the Fe₃Ir(100) surface (No. 123) (top layer 2 Fe, then FeIr) was studied in DFT (r2SCAN), where its vacuum work function equals 4.72 eV.

the CaLaIr₂Ga(011) surface (No. 44) (top layer Ga, then Ir and Ca) was studied in DFT (r2SCAN), where its vacuum work function equals 3.88 eV.

the Y₃Si(100) surface (No. 62) (top layer 2 Y, then Si) was studied in DFT (r2SCAN), where its vacuum work function equals 3.11 eV.

the NiPt(001) surface (No. 141) (top layer NiPt, then NiPt) was studied in DFT (r2SCAN), where its vacuum work function equals 5.32 eV.

Within DFT (r2SCAN), the (103) surface of NdPd2Si2 (I4/mmm) (ending in Pd over Si) is found to have a vacuum work function of 3.94 eV.

Within DFT (r2SCAN), the La₅Ir₂(100) surface (No. 15) (top layer La, then Ir) is found to have a vacuum work function of 2.54 eV.

Within DFT (r2SCAN), the (001) surface of MnIr5 (P2/m) (ending in 2 Ir over MnIr) is found to have a vacuum work function of 5.32 eV.

Within DFT (r2SCAN), the o-MoRuP(100) surface (top layer P, then Ru) is found to have a vacuum work function of 4.83 eV.